First-principles data

GGA-PBEsol predicts that a V_{Mg}⁰ center in Ge1 Mg2 O4 in Fd-3m, #227 (28-atom cell, μ_i = μ_i(pure element)) has a defect formation energy of 8.81 eV.
DFT-LDA predicts that a Se_{S}⁰ center in Ge2 S1 Se2 Sn1 in P3m1, #156 (24-atom cell, μ_i = μ_i(pure element)) has a defect formation energy of 0.26 eV.